H-terminated Si(110) (one H per surface Si) after addition of 3.2 HF per nm², recoil ejection of SiF3 from the surface, 5.712 eV center-of-mass recoil of SiF₃ along the outward normal, with its Si atom 0.97 Å below the highest atom and 1 Si-Si bond to the substrate, cell area 1.25 nm², T = 0 K, one trajectory by r²SCAN molecular dynamics → Δz(SiF₃, t = 14.8 fs) 0.52 Å, Δz(SiF₃, t = 31.3 fs) 1.04 Å, Δz(SiF₃, t = 49.3 fs) 1.54 Å, Δz(SiF₃, t = 70.3 fs) 2.02 Å, Δz(SiF₃, t = 97.3 fs) 2.51 Å, Δz(SiF₃, t = 133.3 fs) 3.02 Å